aqueous [VOF3(OH)]²⁻, distorted trigonal bipyramidal, doublet by ωB97M-V/SMD//B3LYP-D4 with no outer waters => IAO net charge q(V) 1.50 e, average IAO charge per F ligand -0.71 e, oxo ligand charge (IAO) -0.76 e, hydroxo ligand charge q(OH) from IAO population analysis -0.61 e, max q_IAO(H) 0.368 e, integrated spin density on V 1.05